Relaxed structures from a DFT study of the aqueous oxidation of the Si-Ge bond of SiH3-GeH3 (a cluster model of SiGe) by H2O2 with HCl; 3 further explicit waters, its parts already together, one-step oxidation

They can include metastable forms and fragments. Learned potentials proposed many of the starting structures.

The reactants' complex (1 Cl, 1 Ge, 15 H, 5 O and 1 Si atoms, singlet), relaxed in B3LYP-D4 in a continuum of water:
23
pbc="F F F"
Si 2.98 -0.954 0.896
Ge 1.249 -2.601 0.854
O -0.757 0.711 1.717
O -2.18 0.561 1.611
Cl -3.073 -0.13 -1.266
O 0.163 1.782 -0.52
O -0.052 -0.224 -2.077
O -1.99 2.816 -1.425
H 4.219 -1.505 0.289
H 2.571 0.251 0.132
H 3.275 -0.553 2.297
H -0.021 -2.091 1.572
H 1.697 -3.896 1.56
H 0.857 -2.947 -0.598
H -0.436 -0.203 1.854
H -2.34 0.335 0.652
H -2.457 3.402 -0.807
H -0.119 1.4 0.368
H 0.205 0.963 -1.151
H 0.385 -1.037 -1.777
H -1.015 -0.364 -1.9
H -2.504 1.972 -1.425
H -0.657 2.312 -0.856

The products' complex (1 Cl, 1 Ge, 15 H, 5 O and 1 Si atoms, singlet), relaxed in B3LYP-D4 in a continuum of water:
23
pbc="F F F"
Si -2.264 -1.177 -0.648
Ge -1.801 1.62 0.797
O -1.461 -0.142 0.372
O 0.783 -0.937 1.445
Cl 1.13 -0.711 -2.771
O 1.51 1.921 -1.171
O 1.775 -2.453 -0.342
O 2.218 1.148 1.305
H -2.439 -0.562 -1.986
H -1.464 -2.418 -0.739
H -3.605 -1.486 -0.089
H -1.579 2.414 -0.497
H -3.257 1.658 1.28
H -0.776 1.922 1.889
H -0.11 -0.653 1.064
H 1.378 -0.083 1.438
H 1.567 -1.949 -1.177
H 0.642 2.355 -1.163
H 1.368 1.087 -1.689
H 1.292 -3.291 -0.419
H 1.191 -1.591 0.753
H 1.939 1.824 1.942
H 1.963 1.503 0.407
